RPBE on r2SCAN geometries gives Mo interstitial in a-Ta₅₀C₂₅N₂₅ (inserted into the largest voids, then relaxed, average over sites) (remark: not checked against measurements; a learned potential made the glass; an estimate, as the glass settled further at some sites; the glass settled further at some sites) an insertion energy relative to bulk Mo of 0.38 eV.